r2SCAN predicts that A15 Nb3Al (space group Pm-3n) (-1% uniaxial strain along [001]) has a crystal density of 7.294 g/cm3, an average distance from each atom to its closest neighbor of 2.639 Å, a minimum distance from Al to its nearest neighbors of 2.890 Å, a longest Al bond length in the first coordination shell of 2.903 Å and a ⟨ε⊥⟩ of 0.448 %. Experiment gives unstrained Nb3Al (Pm-3n) a density of 7.272 g/cm³ (X-ray).
HSE06 gives Pb3Sc2O6 (space group I4/mmm, tetragonal) a crystal density of 7.915 g/cm3, an average distance from each atom to its closest neighbor of 2.146 Å, an a-axis lattice constant of 4.074 Å, a c-axis length of 20.42 Å and an average first-shell bond length around the Pb site of 2.599 Å.
r2SCAN gives In3Al2Ga2N2As5 (space group Cm, monoclinic) a crystal density of 5.326 g/cm3, an average distance from each atom to its closest neighbor of 2.230 Å, an a-axis lattice constant of 16.85 Å, a unit cell dimension b of 3.932 Å, a c-axis length of 9.539 Å and an angle between the a and c axes of the conventional cell of 111.9 degrees.
r2SCAN gives CsRbWO4 (space group I-4, tetragonal) a crystal density of 3.563 g/cm3, an average distance from each atom to its closest neighbor of 2.109 Å, an a-axis lattice constant of 6.792 Å, a c-axis length of 9.418 Å and a mean bond length between the W site and its 4 nearest neighbours of 1.792 Å.
r2SCAN+rVV10 gives Sc2SeTe2 (space group R3m, rhombohedral) a crystal density of 5.038 g/cm3, an average distance from each atom to its closest neighbor of 2.810 Å, an a-axis lattice constant of 4.029 Å, a c-axis length of 59.65 Å and a mean bond length between the Sc site and its 6 nearest neighbours of 2.866 Å.
r2SCAN gives W6SnPb (space group Pm-3, cubic) a crystal density of 17.40 g/cm3, an average distance from each atom to its closest neighbor of 2.630 Å, an a-axis lattice constant of 5.147 Å and a mean bond length between the W site and its 14 nearest neighbours of 2.991 Å.
rev-vdW-DF2 gives CrPS3 (space group C2/m, monoclinic) a crystal density of 3.216 g/cm3, an average distance from each atom to its closest neighbor of 2.173 Å, an a-axis lattice constant of 5.914 Å, a unit cell dimension b of 10.22 Å, a c-axis length of 6.429 Å and an angle between the a and c axes of the conventional cell of 107.9 degrees.
HSE06 gives Sr4Pb3O10 (space group I4/mmm) a crystal density of 7.168 g/cm3, an average distance from each atom to its closest neighbor of 2.239 Å, an a-axis lattice constant of 4.230 Å, a c-axis length of 29.32 Å and a mean bond length between the Pb site and its 6 nearest neighbours of 2.114 Å.
r2SCAN predicts that In2BNAs2 (space group Imm2, orthorhombic) has a crystal density of 5.601 g/cm3, an average distance from each atom to its closest neighbor of 2.173 Å, an a-axis lattice constant of 2.728 Å, a unit cell dimension b of 3.862 Å, a c-axis length of 22.75 Å and a mean bond length between the N site and its 2 nearest neighbours of 1.504 Å.
r2SCAN gives VMoNi8 (space group Pmmm, orthorhombic) a crystal density of 9.163 g/cm3, an average distance from each atom to its closest neighbor of 2.455 Å, an a-axis lattice constant of 2.518 Å, a unit cell dimension b of 3.554 Å, a c-axis length of 12.48 Å and a mean bond length between the Mo site and its 12 nearest neighbours of 2.547 Å.
PBEsol predicts that BeCaO2 (space group I-42d, tetragonal) has a crystal density of 3.346 g/cm3, an average distance from each atom to its closest neighbor of 1.827 Å, an a-axis lattice constant of 5.020 Å, a c-axis length of 6.387 Å and a mean bond length between the Ca site and its 4 nearest neighbours of 2.298 Å.
HSE06 predicts that Ag3SO4F (space group P-43m, cubic) ((001)-plane biaxial strain: -1.2%) has a crystal density of 5.693 g/cm3, an average distance from each atom to its closest neighbor of 1.924 Å, a minimum distance from F to its nearest neighbors of 2.493 Å, a longest F bond length in the first coordination shell of 2.894 Å and an out-of-plane strain normal to (001) of 2.036 %.
HSE06 gives Ca2AlNbO6 (space group C2/m, monoclinic) a crystal density of 4.443 g/cm3, an average distance from each atom to its closest neighbor of 1.999 Å, an a-axis lattice constant of 9.297 Å, a unit cell dimension b of 5.398 Å, a c-axis length of 5.402 Å and an angle between the a and c axes of the conventional cell of 125.3 degrees.
PBEsol predicts that V3Fe2Co3 (space group Pm) (remark: doubtful) has a crystal density of 8.249 g/cm3, an average distance from each atom to its closest neighbor of 2.370 Å, an a-axis lattice constant of 2.469 Å, a unit cell dimension b of 4.012 Å, a c-axis length of 9.006 Å and an angle between the a and c axes of the conventional cell of 95.28 degrees.
r2SCAN gives Al3Se2S (space group C2/m) (C2/m order) a crystal density of 3.929 g/cm3, an average distance from each atom to its closest neighbor of 2.626 Å, an a-axis lattice constant of 6.580 Å, a unit cell dimension b of 11.31 Å, a c-axis length of 6.515 Å and an angle between the a and c axes of the conventional cell of 109.1 degrees.
r2SCAN predicts that Pt6In (space group R-3, rhombohedral) has a crystal density of 18.98 g/cm3, an average distance from each atom to its closest neighbor of 2.713 Å, an a-axis lattice constant of 11.83 Å, a c-axis length of 2.782 Å and a mean bond length between the Pt site and its 14 nearest neighbours of 2.939 Å.
PBEsol predicts that AgZnTe2 (space group Aem2, orthorhombic) has a crystal density of 6.174 g/cm3, an average distance from each atom to its closest neighbor of 2.631 Å, an a-axis lattice constant of 8.757 Å, a unit cell dimension b of 8.622 Å and a c-axis length of 12.21 Å.
r2SCAN predicts that ordered In0.75Al0.25Sb (space group Cm, monoclinic) has a crystal density of 5.288 g/cm3, an average distance from each atom to its closest neighbor of 2.758 Å, an a-axis lattice constant of 16.94 Å, a unit cell dimension b of 4.555 Å, a c-axis length of 7.886 Å and an angle between the a and c axes of the conventional cell of 117.6 degrees.
r2SCAN gives Ni6BBi2 (space group Fm-3m, cubic) (-0.5% axial strain in the [110] direction) a crystal density of 11.06 g/cm3, an average distance from each atom to its closest neighbor of 2.142 Å, a minimum distance from B to its nearest neighbors of 1.972 Å, a longest B bond length in the first coordination shell of 1.973 Å and a ⟨ε⊥⟩ of 0.228 %.
PBEsol gives ScMnCu2 (space group P4/mmm, tetragonal) a crystal density of 6.897 g/cm3, an average distance from each atom to its closest neighbor of 2.678 Å, an a-axis lattice constant of 3.788 Å, a c-axis length of 3.809 Å and a mean bond length between the Cu site and its 12 nearest neighbours of 2.683 Å.
rVV10 predicts that CoC4N2H4F2 (space group Cmmm) (remark: not the ground state) has a crystal density of 2.357 g/cm3, an average distance from each atom to its closest neighbor of 1.356 Å, an a-axis lattice constant of 6.958 Å, a unit cell dimension b of 11.34 Å, a c-axis length of 3.162 Å and a mean bond length between the F site and its 2 nearest neighbours of 2.086 Å.
PBEsol predicts that FeZn2InN (space group P4/mmm, tetragonal) (remark: not the ground state) has a crystal density of 7.662 g/cm3, an average distance from each atom to its closest neighbor of 2.158 Å, an a-axis lattice constant of 4.352 Å, a c-axis length of 3.609 Å and a mean bond length between the Zn site and its 2 nearest neighbours of 2.176 Å.
PBEsol gives CdHg3S3Te (space group R3m) a crystal density of 7.086 g/cm3, an average distance from each atom to its closest neighbor of 2.577 Å, an a-axis lattice constant of 8.523 Å, a c-axis length of 10.48 Å and a mean bond length between the Hg site and its 4 nearest neighbours of 2.622 Å.
PBEsol gives Rh2CoPb (space group I4/mmm, tetragonal) a crystal density of 13.14 g/cm3, an average distance from each atom to its closest neighbor of 2.724 Å, an a-axis lattice constant of 4.038 Å, a c-axis length of 7.313 Å and a mean bond length between the Pb site and its 12 nearest neighbours of 2.768 Å.